* Cd₂Sc₃InO₈ in R3̄m, no. 166: DFT (r2SCAN) maximum zone-centre phonon frequency ω_max of the modelled cell 627.6 cm⁻¹, alloy formation enthalpy from the Fd3̄m parent compounds CdIn₂O₄ and CdSc₂O₄ 16.99 meV atom⁻¹
* AsSeCl in P2₁/m, no. 11: r2SCAN+D3(BJ) maximum zone-centre phonon frequency ω_max of the modelled cell 275.1 cm⁻¹
* Ca4Pt in Pm-3m: MACE-MPA-0 (machine-learned potential) maximum zone-centre phonon frequency ω_max of the modelled cell 230.6 cm⁻¹
* GeTe₂ in Pbcn, no. 60: hybrid DFT (HSE06) maximum zone-centre phonon frequency ω_max of the modelled cell 173.6 cm⁻¹